DFT results

Within r²SCAN, Sc$_2$AsSe [Pmmn, No. 59] is found to have an electrons per atom (filled shells, Se 4p) of 4.8 and a band centre from the Fermi level (filled shells, Se 4p) of -4.98 eV. Within r²SCAN+rVV10, C$_9$H$_8$MnO$_8$ [P$\bar{1}$, No. 2] is found to have an electrons per atom (filled shells, O 2p) of 4.8 and a band centre from the valence band top (filled shells, O 2p) of -5.11 eV. Within r²SCAN+U, Cd$_2$Cr$_3$O$_8$ [P$\bar{1}$, No. 2] is found to have an electrons per atom (filled shells, Cd 4d) of 9.9, a band centre from the valence band top (filled shells, Cd 4d) of -7.19 eV, an electrons per atom (filled shells, Cr 3d) of 3.9, a band centre from the valence band top (filled shells, Cr 3d) of -3.20 eV, an electrons per atom (filled shells, O 2p) of 5.0 and a band centre from the valence band top (filled shells, O 2p) of -3.37 eV. Within r²SCAN, HfNi3 [P63/mmc] is found to have an electrons per atom (filled shells, Hf 5d) of 3.3, a band centre from the Fermi level (filled shells, Hf 5d) of -3.18 eV, an electrons per atom (filled shells, Ni 3d) of 8.8 and a band centre from the Fermi level (filled shells, Ni 3d) of -2.21 eV. C$_{17}$H$_{17}$ClN$_2$O$_3$ [P$\bar{1}$, No. 2] was studied in r²SCAN+rVV10, where its electrons per atom (filled shells, N 2p) equals 3.8, its band centre from the valence band top (filled shells, N 2p) equals -4.77 eV, its electrons per atom (filled shells, Cl 3p) equals 5.1 and its band centre from the valence band top (filled shells, Cl 3p) equals -3.05 eV. K$_2$Au [I4/mcm, No. 140] was studied in r²SCAN, where its electrons per atom (filled shells, K 3p) equals 6.0, its band centre from the Fermi level (filled shells, K 3p) equals -15.81 eV, its electrons per atom (filled shells, Au 5d) equals 9.9 and its band centre from the Fermi level (filled shells, Au 5d) equals -3.96 eV. Hf$_2$ZrIr$_2$In$_3$ [Amm2, No. 38] was studied in r²SCAN, where its electrons per atom (filled shells, In 5s) equals 1.0, its band centre from the Fermi level (filled shells, In 5s) equals -6.34 eV, its electrons per atom (filled shells, In 5p) equals 2.3 and its band centre from the Fermi level (filled shells, In 5p) equals -3.27 eV. YNiCuSn2 [I-4m2] was studied in r²SCAN, where its electrons per atom (filled shells, Y 4d) equals 2.1, its band centre from the Fermi level (filled shells, Y 4d) equals -2.21 eV, its electrons per atom (filled shells, Ni 3d) equals 9.0, its band centre from the Fermi level (filled shells, Ni 3d) equals -1.64 eV, its electrons per atom (filled shells, Cu 3d) equals 9.7 and its band centre from the Fermi level (filled shells, Cu 3d) equals -3.50 eV. Within r²SCAN, Sc$_2$Zr$_5$O$_{13}$ [R3, No. 146] is found to have an electrons per atom (filled shells, Sc 3d) of 1.1, a band centre from the valence band top (filled shells, Sc 3d) of -2.56 eV, an electrons per atom (filled shells, Zr 4d) of 1.7, a band centre from the valence band top (filled shells, Zr 4d) of -3.31 eV, an electrons per atom (filled shells, O 2p) of 4.9 and a band centre from the valence band top (filled shells, O 2p) of -2.20 eV. Within r²SCAN+rVV10, Cs$_2$Au$_2$GeS$_4$ [Fddd, No. 70] is found to have an electrons per atom (filled shells, Cs 5p) of 6.0, a band centre from the valence band top (filled shells, Cs 5p) of -7.56 eV, an electrons per atom (filled shells, Au 5d) of 9.6, a band centre from the valence band top (filled shells, Au 5d) of -2.63 eV, an electrons per atom (filled shells, Ge 4s) of 1.2 and a band centre from the valence band top (filled shells, Ge 4s) of -9.57 eV. BiInSe$_2$ [R$\bar{3}$m, No. 166] was studied in r²SCAN+rVV10, where its electrons per atom (filled shells, Se 4p) equals 4.5 and its band centre from the Fermi level (filled shells, Se 4p) equals -3.49 eV. BaTa8O14 [Pbam] was studied in r²SCAN, where its electrons per atom (filled shells, Ba 5p) equals 5.9, its band centre from the valence band top (filled shells, Ba 5p) equals -13.15 eV, its electrons per atom (filled shells, Ta 5d) equals 3.0, its band centre from the valence band top (filled shells, Ta 5d) equals -3.80 eV, its electrons per atom (filled shells, O 2p) equals 4.9 and its band centre from the valence band top (filled shells, O 2p) equals -5.43 eV.